Simulation summary

rev-vdW-DF2 run on N2O adsorbed on Ru(0001) precovered with 1 ML H in fcc hollows, associative (non-dissociative) adsorption at 0.99 nm⁻² (remark: not checked against measurements) finished: binding energy to the surface (negative if bound) = -0.16 eV